First-principles data

We ran PBEsol ΔSCF on r²SCAN+rVV10 geometries on a surface Co atom (bonded to 9 Co, and to 2 Si of the adsorbate; 0.1 Å above the adsorbate-free surface's top heavy atom) beside reacted Si2Cl6 (split into Cl3Si2 (on Co) and 3 × Cl (on Co)) on pristine cobalt (0001) substrate (coverage 1.19 per nm²) (remark: its lab check passed, but had no case like this; its calibration, in a metal, may not carry over; other products may be lower; about the mean of a spin-split line) and found that its Co 2p3/2 core-level binding energy relative to E_F (calibrated against one experimental peak) is 778.36 eV.
We ran r²SCAN ΔSCF on r²SCAN+rVV10 geometries on a surface Co atom (bonded to 7 Si, and to Hf of the adsorbate; 0.5 Å below the adsorbate-free surface's top heavy atom) beside intact adsorbed HfCl4 on Si-terminated bare CoSi2(111) surface (outermost trilayer Si-Co-Si) (coverage 0.91 per nm²) (remark: its lab check passed, but had no case like this; its calibration, in a metal, may not carry over; at best metastable, as a reacted form is lower) and found that its Co 2p3/2 core-level binding energy relative to E_F (calibrated against one experimental peak) is 778.73 eV.
We ran r²SCAN ΔSCF on r²SCAN+rVV10 geometries on a Co atom (bonded to 7 C, and to 2 Ru of the surface) of intact adsorbed CoCp(CO)2 on (2×2)-O/Ru(0001) (0.25 ML, hcp hollow) (coverage 0.99 per nm²) (remark: its lab check passed, but had no case like this; its calibration, in a metal, may not carry over; less sure for a transition metal in a compound) and found that its Co 2p3/2 core-level binding energy relative to E_F (calibrated against one experimental peak) is 779.18 eV.